Calculated properties

At the DFT-PBE level, Hf2NbTiO8 (P-42m) (-0.8% uniaxial strain along [001]) shows a mean transverse strain of 0.211 %. According to DFT-PBEsol, ordered MgS0.5Se0.5 (P-4m2) (ε_[110] = +1%, uniaxial) has a mean transverse strain of -0.418 %. According to DFT-PBE, BaCaTi2O6 (P4mm) (ε_[110] = +1%, uniaxial) has a mean transverse strain of -1.086 %. According to DFT (r2SCAN), wurtzite InP (ε_[0001] = -1%, uniaxial) has a mean transverse strain of 0.223 %. At the DFT-PBEsol level, ordered GeTe0.25Se0.75 (R3m) (ε_[0001] = +1.2%, uniaxial) shows a mean transverse strain of -0.252 %. According to r2SCAN+D3(BJ), MgZnCl4 (P-4m2) (-2% uniaxial strain along [110]) has a mean transverse strain of 0.902 %. At the DFT-PBEsol level, tetragonal WO3 (P4/ncc) (ε_[110] = -1.5%, uniaxial) shows a mean transverse strain of -0.282 %. According to r2SCAN+rVV10, GeSb2S4 (R3m) (ε_[0001] = -0.5%, uniaxial) has a mean transverse strain of 0.076 %. At the DFT (LDA) level, ScIn3O6 (R3) (+1% uniaxial strain along [11-20]) shows a mean transverse strain of -0.360 %. At the DFT-PBE level, δ-AuSn (P6_3/mmc) (ε_[1-100] = +2%, uniaxial) shows a mean transverse strain of -0.897 %. According to DFT-PBEsol, 4H-Au (ε_[0001] = -1.5%, uniaxial) has a mean transverse strain of 0.672 %. According to DFT-PBE, HfZr2TiO8 (I-42m) (ε_[001] = -1.6%, uniaxial) has a mean transverse strain of 0.276 %. At the DFT-PBE level, Co2RhNiP2 (P-62m) (-1% uniaxial strain along [0001]) shows a mean transverse strain of 0.365 %. At the PBE+D3(BJ) level, WMoS2Te2 (P-6m2) (ε_[0001] = +0.5%, uniaxial) shows a mean transverse strain of -0.028 %. At the rev-vdW-DF2 level, WOSe (P-6m2) (ε_[0001] = -4.5%, uniaxial) shows a mean transverse strain of 0.335 %. According to DFT-PBE, Li2SnF6 (P-31m) (-0.5% uniaxial strain along [11-20]) has a mean transverse strain of 0.124 %. At the DFT-PBEsol level, CdZn2O3 (P63mc) (+2.4% uniaxial strain along [0001]) shows a mean transverse strain of -0.907 %. At the DFT-PBE level, In5GaN6 (P3m1) (ε_[0001] = -0.5%, uniaxial) shows a mean transverse strain of 0.135 %. According to DFT-PBEsol, MnTe (Cmcm) (ε_[010] = -1%, uniaxial) (remark: doubtful: the cell may not be fully relaxed) has a mean transverse strain of 0.389 %. At the DFT-PBE level, Mg2SnSiN4 (I-4) (ε_[001] = +0.8%, uniaxial) shows a mean transverse strain of -0.309 %. At the DFT-PBE level, Al2CS (R3m) (ε_[1-100] = -1%, uniaxial) shows a mean transverse strain of 0.228 %. At the DFT-PBEsol level, NaLiAsPN4 (I-4) (ε_[001] = +1.5%, uniaxial) shows a mean transverse strain of -0.466 %. At the rVV10 level, h-BN (P63/mmc) (-1.5% uniaxial strain along [1-100]) shows a mean transverse strain of 0.113 %. At the DFT-PBEsol level, InGaCuO4 (R3m) (-1% uniaxial strain along [0001]) shows a mean transverse strain of 0.380 %. According to DFT-PBEsol, KCo2SbAs (I4mm) (ε_[001] = -1.5%, uniaxial) has a mean transverse strain of 0.333 %. According to DFT-PBE, Ni3In2S2 (R-3m) (ε_[0001] = +3%, uniaxial) has a mean transverse strain of -0.676 %. According to PBE+D3(BJ), HfSSe (P3m1) (+0.75% uniaxial strain along [1-100]) has a mean transverse strain of -0.130 %. At the DFT (r2SCAN) level, HfTi2V2N5 (R-3m) (+1.6% uniaxial strain along [0001]) shows a mean transverse strain of -0.490 %. According to DFT-PBEsol, NbTiO4 (P4/mmm) (-0.8% uniaxial strain along [001]) has a mean transverse strain of 0.143 %. According to DFT-PBEsol, Ti3VO6 (R3) (+0.75% uniaxial strain along [11-20]) has a mean transverse strain of -0.262 %. At the PBE+D3(BJ) level, ordered WS1.25Te0.75 (P3m1) (ε_[1-100] = +1%, uniaxial) shows a mean transverse strain of -0.229 %. According to DFT-PBE, CdHgSSe (P3m1) (ε_[11-20] = +1.5%, uniaxial) has a mean transverse strain of -0.538 %.